Formula, Case, Functional, Remark, Surface-normal component of the infrared intensity per cell [km/mol]
"hydroxylated monoclinic HfO2(-111), with 2.3 terminal OH and 2.3 bridging OH per nm²", "band of the Mo-Cl stretch of Cl bonded to Mo (mixed with the Hf-O stretch of O bonded to Hf and Mo; one mode per cell) at the reacting site before the step O-H* + O-MoO2Cl* → (O)2MoO2* + HCl (earlier: MoO2Cl2 binds at O-H and loses Cl as HCl), 1.3 nm² cell", PBEsol, "not checked against measurements; other bonds also changed, which the equation doesn't show", 0.0